Calculated properties

Compound	Space group	Case	Theory	Result
PtAgCu$_{5}$Al	R3m, No. 160	Mg$_{Ag}$, 1-in-4 replacement	r2SCAN	unit-cell edge length a 4.168 Å; unit cell dimension c 20.81 Å; ⟨d$_{NN}$⟩ (dopant site, 14-fold coordination) 2.775 Å; ΔV/V (per-atom volumes) 0.021 %
CoRu$_{3}$Ag$_{6}$Cu$_{6}$	Pm, No. 6	-	MACE-MPA-0 (machine-learned potential)	shear modulus (VRH average) 46.00 GPa; E$_{VRH}$ 123.2 GPa; highest zone-center phonon frequency of the computed cell 231.7 cm^-1; energy relative to the composition-weighted average of Co$_{2}$Ag$_{3}$Cu$_{3}$ and Ru$_{2}$Ag$_{3}$Cu$_{3}$ in their R-3m forms 2.531 meV/atom; Voigt-Reuss-Hill Poisson ratio ν$_{VRH}$ 0.339; polycrystalline P-wave velocity 4.383 km s⁻¹